Calculated properties

monoclinic Zn3Hg3Se3STe2 (Cm, monoclinic) was studied in HSE, where its alloy formation enthalpy from the Cm parent compounds Hg3Zn3Se4Te2 and Hg3Zn3S4Te2 equals -3.290 meV per atom.